Simulation summary

Ba2InAlSe5 in Cmc21
functional: r2SCAN+rVV10
K_0: 42 GPa

Zr8Co2C in C2/m
functional: r2SCAN
K_0: 109 GPa

Rb2Zn(H2P2O7)2·2H2O in P-1
functional: r2SCAN
K_0: 24 GPa

ZrSbS4 in C2/m
functional: r2SCAN+rVV10
K_0: 35 GPa

ordered HfSb0.5As0.25P0.25 in P-3m1
functional: r2SCAN
K_0: 125 GPa

IrAlSi in Pmn21
functional: r2SCAN
K_0: 201 GPa

HoCr6Ge6 in Amm2
functional: r2SCAN
K_0: 86 GPa

Ta5Sn in Cmmm
functional: r2SCAN
K_0: 193 GPa

V2MnCo3Ga2 in Pn-3m
functional: r2SCAN
K_0: 177 GPa

CaLaPd2Pt6B2 in P6/mmm
functional: r2SCAN
K_0: 176 GPa

Y4Rh2IrCu in P4/mmm
functional: r2SCAN
K_0: 109 GPa

LaZrSe3 in Cmcm
functional: r2SCAN+rVV10
K_0: 80 GPa

Sc6Ag5Sn in Immm
functional: r2SCAN
K_0: 86 GPa

La3Hf in I4/mmm
functional: r2SCAN
K_0: 36 GPa

Sr2Mn2O5 in Pbam
functional: r2SCAN+U
K_0: 121 GPa

Ba3Ta2S8 in P2/m
functional: r2SCAN+rVV10
K_0: 48 GPa

SrLaPt2 in P21/m
functional: r2SCAN
K_0: 70 GPa

WNi2Pt in I-4m2
functional: r2SCAN
K_0: 287 GPa

C20H14N6PdS4 in P-1
functional: r2SCAN+rVV10
K_0: 14 GPa

C16H10N2OS in P-1
functional: r2SCAN+rVV10
K_0: 13 GPa

Sc5Co2Au in I4/mcm
functional: r2SCAN
K_0: 84 GPa

Ca2Rh3As2 in C2/m
functional: r2SCAN
K_0: 79 GPa

cubic PbHfO3 in Pm-3m
functional: r2SCAN
K_0: 179 GPa
expt.: PbHfO3 (orthorhombic perovskite, Pbam): bulk modulus = 142 GPa

YCo3Cu2 in P6/mmm
functional: r2SCAN
K_0: 127 GPa